First-principles data

| crystal | space group | system | theory | result |
|---|---|---|---|---|
| Sc6AlSn | P4/mmm, tetragonal | - | PET-OMAD-S (machine-learned potential) | G_VRH 37.61 GPa; E_Hill 93.55 GPa; C11 95.28 GPa; C12 41.05 GPa; C13 45.70 GPa; C33 92.04 GPa |
| ε-InSe | P-6m2 | -3% uniaxial strain along [0001] | r2SCAN+D3(BJ) | average volume per atom 29 A^3/atom |
| AgZn2GaSe4 | I-42m, tetragonal | - | PBEsol | softest optical mode frequency at q = 0 (negative if unstable) 44.71 cm^-1 |
| YMo5 | P4/mmm | on the lattice of ScMo5 | r2SCAN | out-of-plane (c-axis) ρλ product 16.03 10⁻¹⁶ Ω m² |
| dolomite CaMgC2O6 | R-3, rhombohedral | - | HSE06 | softest optical mode frequency at q = 0 (negative if unstable) 159.1 cm^-1 |
| InGaSb2 | Cm | - | PBEsol | vt (polycrystal) 2.080 km s⁻¹; Debye temperature derived from elastic moduli 218.5 K |
| PtNO2F6 | Cmmm, orthorhombic | - | rVV10 | N(E) within ~0.2 eV of EF 0.675 states/eV per atom; degree of spin polarisation around EF -78.70 %; largest local magnetic moment (spin contribution) 0.406 Bohr magnetons |
| LaCo2Ga2B | P4/mmm | - | PET-OMat-S (machine-learned potential) | G_VRH 60.87 GPa; E_Hill 154.1 GPa; C11 238.1 GPa; C12 47.47 GPa; C13 67.81 GPa; C33 155.7 GPa |
| Cs5F4Br | C2/m, monoclinic | - | r2SCAN | average volume per atom 32 A^3/atom |
| 1T-VSe2 | P-3m1, trigonal | +1.6% biaxial strain in the (0001) plane, other dimensions held | PBEsol+DMFT | long-time d-shell moment in the paramagnet (maximum over sites) 0.702 Bohr magnetons; largest instantaneous d-shell magnetic moment 1.944 Bohr magnetons; mass enhancement m*/m 1.687 |
| TaTi5C3 | P31m, trigonal | - | SG4 | formation enthalpy -0.7 eV/atom |
| Na2BeGeSe3S | P1, triclinic | - | PET-OMat-S (machine-learned potential) | average volume per atom 24 A^3/atom |